DFT results

## TiMn3Pt12 (P4/mmm)
r2SCAN meta-GGA results
volume: 15.0 Å³ per atom

## Ra2MnCmO6 (Fm-3m)
r2SCAN+U results
volume: 14.7 Å³ per atom